Simulation summary

Calculations on hexagonal HfN (space group P6_3/mmc) (-1% biaxial strain in the (0001) plane) with PBEsol yield a relative change in the (0001) interplanar spacing of 0.515 %.